{"compound": "BaSrCuO3", "space_group": "C2/m", "method": "DFT-PBE", "frequency of the lowest Γ-point optical mode (negative values denote imaginary frequencies) [1/cm]": 71.24}
{"compound": "SnSi2N4", "space_group": "P21/m, #11", "method": "DFT-PBEsol", "frequency of the lowest Γ-point optical mode (negative values denote imaginary frequencies) [1/cm]": 90.64, "average electronic part of the relative permittivity": 4.909, "orientationally averaged refractive index in the long-wavelength limit": 2.216}
{"compound": "Ti2HfCN2", "space_group": "P-3m1, #164", "method": "SevenNet-l3i5 (machine-learned potential)", "frequency of the lowest Γ-point optical mode (negative values denote imaginary frequencies) [1/cm]": 117.2}
{"compound": "ScTaC2", "space_group": "R-3m, #166", "method": "DFT-PBE", "frequency of the lowest Γ-point optical mode (negative values denote imaginary frequencies) [1/cm]": 181.6}
{"compound": "Ta2NbC3", "space_group": "P-3m1", "method": "PET-OMat-S (machine-learned potential)", "frequency of the lowest Γ-point optical mode (negative values denote imaginary frequencies) [1/cm]": 85.92}
{"compound": "AuCuSn8", "space_group": "C222, #21", "method": "PET-MAD-S 1.6 (machine-learned potential)", "frequency of the lowest Γ-point optical mode (negative values denote imaginary frequencies) [1/cm]": 33.04}
{"compound": "MnFe5", "space_group": "P2/m, #10", "method": "MEAM (force field)", "frequency of the lowest Γ-point optical mode (negative values denote imaginary frequencies) [1/cm]": 108.5}
{"compound": "BeNi3Al2", "space_group": "Cmmm, #65", "method": "MACE-MPA-0 (machine-learned potential)", "frequency of the lowest Γ-point optical mode (negative values denote imaginary frequencies) [1/cm]": 120.2}
{"compound": "TiMoN2", "space_group": "P-3m1, #164", "method": "DFT-PBEsol", "frequency of the lowest Γ-point optical mode (negative values denote imaginary frequencies) [1/cm]": 234.6}
{"compound": "TiNiSi4", "space_group": "R-3m, #166", "method": "SevenNet-l3i5 (machine-learned potential)", "frequency of the lowest Γ-point optical mode (negative values denote imaginary frequencies) [1/cm]": 137.9}
{"compound": "PtNiCuZn", "space_group": "Pmm2, #25", "method": "PET-OMat-S (machine-learned potential)", "frequency of the lowest Γ-point optical mode (negative values denote imaginary frequencies) [1/cm]": 95.25}
{"compound": "In3Al2As2Sb3", "space_group": "R3m, #160", "method": "DFT-PBE", "frequency of the lowest Γ-point optical mode (negative values denote imaginary frequencies) [1/cm]": 27.15}
{"compound": "Ru2PAs", "space_group": "Pmn21", "method": "DFT-PBEsol", "frequency of the lowest Γ-point optical mode (negative values denote imaginary frequencies) [1/cm]": 89.59}
{"compound": "Fe2CoNi", "space_group": "Pmma, #51", "method": "MACE-MPA-0 (machine-learned potential)", "frequency of the lowest Γ-point optical mode (negative values denote imaginary frequencies) [1/cm]": 114.5}
{"compound": "PtNiCuAl3", "space_group": "P4mm, #99", "method": "SevenNet-l3i5 (machine-learned potential)", "frequency of the lowest Γ-point optical mode (negative values denote imaginary frequencies) [1/cm]": 59.08}
{"compound": "CdSiCTe", "space_group": "R3m, #160", "method": "DFT-PBEsol", "frequency of the lowest Γ-point optical mode (negative values denote imaginary frequencies) [1/cm]": 65.93}
{"compound": "magnesium metasilicate", "space_group": "C2/m, #12", "method": "rigid-ion Morse (force field)", "frequency of the lowest Γ-point optical mode (negative values denote imaginary frequencies) [1/cm]": 150.2}
{"compound": "Ti4HgPbC2", "space_group": "P-6m2, #187", "method": "DFT-PBEsol", "frequency of the lowest Γ-point optical mode (negative values denote imaginary frequencies) [1/cm]": 49.48}
{"compound": "CrGeTe2", "space_group": "Pnnm, #58", "method": "PET-OMat-S (machine-learned potential)", "frequency of the lowest Γ-point optical mode (negative values denote imaginary frequencies) [1/cm]": -28.11}
{"compound": "CdSnPAs", "space_group": "R3m, #160", "method": "PET-OMat-S (machine-learned potential)", "frequency of the lowest Γ-point optical mode (negative values denote imaginary frequencies) [1/cm]": 33.21}
{"compound": "HfMoN2", "space_group": "P-6m2", "method": "PET-OMAD-S (machine-learned potential)", "frequency of the lowest Γ-point optical mode (negative values denote imaginary frequencies) [1/cm]": 123.5}
{"compound": "AgCuNiSn", "space_group": "F-43m, #216", "method": "DFT-r2SCAN", "frequency of the lowest Γ-point optical mode (negative values denote imaginary frequencies) [1/cm]": 129.5}
{"compound": "Fe3NiP2", "space_group": "Pmn21", "method": "PET-OMat-S (machine-learned potential)", "frequency of the lowest Γ-point optical mode (negative values denote imaginary frequencies) [1/cm]": 125.1}
{"compound": "BiSbSe3", "space_group": "R3m, #160", "method": "PET-OMAD-S+D3(BJ) (machine-learned potential)", "frequency of the lowest Γ-point optical mode (negative values denote imaginary frequencies) [1/cm]": 51.99}